* pristine W(110), surface W atom (bonded to H and 10 W, and to B of the adsorbate; 0.1 Å above the adsorbate-free surface's top heavy atom; one of 2 alike) beside intact adsorbed B2H6, at a coverage of 0.88/nm²: PBEsol ΔSCF on r2SCAN+rVV10 geometries (remark: its lab check passed, but had no case like this; partly dissociated, with a bond stretched by over 18%; at best metastable, as a reacted form is lower) W 4f7/2 core-level binding energy relative to EF (calibrated against one experimental peak) 31.09 eV, binding energy offset of the tungsten 4f7/2 photoemission peak from the substrate's own peak -0.30 eV